First-principles data

Q: What does MACE-MPA-0 (machine-learned potential) give for Zn substituting for Cu in AgCuIn4 in Fmmm (1 in 4)?
A: The substitution energy E_sub is 0.13 eV.

Task: estimate the DFT-PBEsol result for Zn incorporated on the Pd sublattice (11-fold site) in AlPd5Nb in P4/mmm (1 in 20).
Answer: substitution energy E_sub 1.69 eV

Q: What does DFT-PBEsol give for Ga incorporated on the Pt sublattice in L12 Pt3Cr in Pm-3m (1 in 24) (remark: doubtful)?
A: The substitution energy E_sub is -0.86 eV.

Q: What does DFT-PBEsol give for Bi incorporated on the As sublattice in ordered ScAs0.5Sb0.5 in P4/mmm (1 in 8)?
A: The substitution energy E_sub is 1.04 eV.

Task: estimate the PET-OMat-S (machine-learned potential) result for As incorporated on the Ga sublattice in Ga2Mo2C in P6_3/mmc (1 in 16).
Answer: substitution energy E_sub 0.09 eV

Task: estimate the MACE-MPA-0 (machine-learned potential) result for Rh incorporated on the Co sublattice (6-fold site) in In4Co2Sc3 in P-6 (1 in 6).
Answer: substitution energy E_sub -1.17 eV

Task: estimate the OFR2 result for Sn incorporated on the S sublattice in 2H-WS2 (1 in 16) (remark: doubtful: it includes the strain energy of another functional's geometry).
Answer: substitution energy E_sub 3.50 eV

Task: estimate the DFT-PBEsol result for Bi incorporated on the Sb sublattice in ordered AlAs0.75Sb0.25 in I-42m (1 in 4).
Answer: substitution energy E_sub 0.55 eV